bare RuAl(110), surface Ru atom (bonded to 6 Al and 4 Ru, and to 2 C of the adsorbate; 0.2 Å above the adsorbate-free surface's top heavy atom; one of 2 alike) beside reacted Cr(CO)6 (split into C5CrO5 (on Al and Ru) and CO (on Al and Ru)), coverage 1.00 per nm² | PBEsol ΔSCF on r2SCAN+rVV10 geometries (remark: its lab check passed, but had no case like this; other products may be lower) | ΔBE(Ru 3d5/2) vs. the substrate peak 0.48 eV